First-principles data

With SevenNet-l3i5 (machine-learned potential), we obtain for CaPbCu4O6 in Pmm2, orthorhombic (1 + 1 superlattice) a volume of 14 A^3/atom.
Calculations on LaCuAu2 in Cmcm, orthorhombic with HISS yield an electronic DOS in a window of about ±0.4 eV centered on the Fermi energy of 0.383 states/eV per atom.
Calculations on an atomically thin sheet of HfSSe (two layers, turned 180°, Se over S) with LDA (remark: doubtful) yield an ionization potential of 5.7 eV.
Calculations on ErIrGe3 in I4mm, tetragonal with PBEsol yield a volume of 19 A^3/atom.
Calculations on U2CuNiP4 in P-4m2 (1 + 1 superlattice) with r²SCAN yield a net spin moment of 0.5 μB/atom.
With r2SCAN+SOC, we obtain for Pd3AuIn in C2/c an electronic DOS in a window of about ±0.4 eV centered on the Fermi energy of 0.385 states/eV per atom.
With HSE06, we obtain for LaZrScSi in Amm2, orthorhombic (1 + 1 superlattice) (remark: doubtful: it includes the strain energy of another functional's geometry) a formation energy from the elements of -0.5 eV per atom.
With PBEsol, we obtain for Ga2SbAs in P3m1 (4 + 4 superlattice) a calculated E_g of 0.0 eV. In experiments on GaAs0.5Sb0.5 (alloy, F-43m), the band gap is 0.81 eV.
Calculations on BaSrRuNbO6 in R-3m, rhombohedral (2 + 2 superlattice) with r²SCAN yield a theoretical density of 6.592 g/cc, a mean distance to the closest neighbouring atom of 2.157 Å, a lattice constant a of 5.685 Å, a unit-cell edge length c of 27.80 Å, a mean interatomic distance between strontium and its 12 nearest neighbouring atoms of 2.817 Å and a mean interatomic distance between barium and its 12 nearest neighbouring atoms of 2.865 Å.
Calculations on Mg2Pt2AlGa in P-3m1, trigonal (2 + 2 superlattice) with PET-OMat-S (machine-learned potential) yield a G_VRH of 40.84 GPa, a VRH Young's modulus of 108.2 GPa, an isotropic Poisson ratio (VRH) of 0.325, a polycrystalline longitudinal sound velocity of 4.188 km/s, a v_t (polycrystal) of 2.133 km/s and a Debye temperature derived from elastic moduli of 279.5 K.
With r²SCAN, we obtain for Y2Ag2SiGe in P-6m2, hexagonal (1 + 1 superlattice) an electronic DOS in a window of about ±0.4 eV centered on the Fermi energy of 0.327 states/eV per atom.
With EAM (force field), we obtain for MgZrCo2Ni2 in Imm2, orthorhombic (1 + 1 superlattice) a Debye temperature derived from elastic moduli of 402.9 K.